## hexagonal Mn5Rh (P-62m)
SevenNet-0 (machine-learned potential) results
Voigt–Reuss–Hill shear modulus: 61.98 GPa
Hill Young's modulus E_H: 174.3 GPa
c11: 373.5 GPa
c12: 310.1 GPa
c13: 227.7 GPa
c33: 510.9 GPa

## La4SSe5 (Immm), (100) surface, 8.6 Å film
HSE06 results
theoretical electronic band gap: 2.42 eV